Calculated properties

alpha-quartz SiO2 (P3221), Cd on Si's site, charge -1, spin 1/2, about C1 symmetry, nucleus: Si with 4 O at 1.57 to 1.64 Å, 4.13 Å from the atom with the most spin by DD-PBE0 on HSE06 geometries (remark: the isotropic part lacks core polarization) -> isotropic HFCC of ²⁹Si 0.19 MHz, anisotropic ²⁹Si hyperfine constant b (A∥ = a + 2b) -0.23 MHz
(0001) face of beta-Si3N4 carrying 6.0 OH sites and 6.0 NH sites per nm², band of the N-H stretch of hydrogen-bonded NH bonded to two Si (one mode per cell) at the reacting site after the step O-H* + HfCl4 → O-HfCl3* + HCl, 1.5 nm² cell by rev-vdW-DF2 (remark: the product may have lower forms) -> average bond length for the stretching mode 1.025 angstrom
In-Ga-Zn oxide (amorphous, 2:3:1 metal atomic ratio), Ga atom (bonded to 4 O; to 5 O without the defect; 3.06 Å from the defect) at interstitial H (charge -1; as a hydroxyl; nearest metals Ga at 2.3 Å, Zn at 2.5 Å, In at 2.6 Å, Ga at 3.1 Å and In at 3.1 Å) by HSE06 on r²SCAN geometries (remark: such values missed their lab check; a learned potential made the glass; metals trap two of the electrons, and in HSE06 such forms are almost never as stable as charge +1; includes a lasting rearrangement of the glass; the sign means little, as η is near 1) -> ⁷¹Ga quadrupole coupling constant (C_Q) 9.3 MHz
reaction MoH2(EtCp)2* → MoH(EtCp)2* + H* on Mo(110) precovered with 9.1 H per nm², 1.75 nm² cell by harmonic transition-state theory on r²SCAN+rVV10//rev-vdW-DF2 (remark: the same calculation in rev-vdW-DF2 missed its lab check on clean surfaces' barriers; may be too fast, as any rise to the separated fragments isn't counted) -> base-10 logarithm of the reaction probability per incident gas molecule at 300 °C, if not blocked by the layer 0.0
α-Al2O3 (#167), complex formed by Hf substituting for Al and N substituting for O, in its lowest form at each charge by r2SCAN (remark: not checked against measurements) -> relaxation volume ΔV_rel of the -1 charge state, Fermi energy at the valence band edge 14.3 Å^3, V_rel (q = -1, E_F = CBM) 6.4 Å^3
3C-SiC, Cu substituting for Si, 3C polytype, charge -1, spin 1, about C3v symmetry, nucleus: C with 3 Si at 1.84 to 1.86 Å and 1 Cu at 2.02 Å, 2.02 Å from the atom with the most spin, mean of 3 alike by HSE06 -> isotropic ¹³C hyperfine coupling constant 33.2 MHz, anisotropic ¹³C HFC A_aniso (A∥ = A_iso + 2A_aniso) 14.6 MHz, spin-up minus spin-down electron count in the atom's Voronoi cell 0.321 electrons, spin-up minus spin-down s occupation in the atom's PAW sphere 0.015 electrons, net p-electron spin within the atom's projector augmented-wave sphere 0.171 electrons
the aqueous cleavage of the Ga-O bond of Ga(OH)2(H2O)-OSi(OH)3 (a cluster model of a silicate of Ga) by HF, 3 further explicit waters, etchant at 1 mol/L, a path on which the metal first binds the new group by ωB97M-V/SMD//B3LYP-D4 (remark: this method missed its lab check; includes the metal's uptake of water; the metal may hold too few waters; forms with a further bridge, which can be much lower, were left out) -> Gibbs free energy of the product complex relative to the separated reactants at 25 °C -18.7 kJ mol⁻¹
reaction Cu(P(CH3)3)(acac)* → Cu(CH3C(O)CHC(CH2)O)(P(CH3)3)* + H* on Al-terminated θ-CuAl2(001) precovered with 16.4 H per nm², 1.83 nm² cell, acac: acetylacetonate by harmonic transition-state theory on optB88-vdW//rev-vdW-DF2 (remark: the same calculation in rev-vdW-DF2 missed its lab check on clean surfaces' barriers; the surface itself rearranges; a bond is so stretched that an adsorbate may be little more than its pieces; the layer rearranges into a higher form than its reference, and a lower one may exist; an adsorbed state may be short-lived; it may split as it lands; may include a further rebuilding of the surface; a lower path, on which other bonds change too, may exist; may be too fast, as any rise to the separated fragments isn't counted) -> log10 of the rate constant of the forward reaction in s⁻¹ at 200 °C -7.8, log10 of the rate constant of the forward reaction in s⁻¹ at 300 °C -4.2, log10 of the rate constant of the forward reaction in s⁻¹ at 400 °C -1.6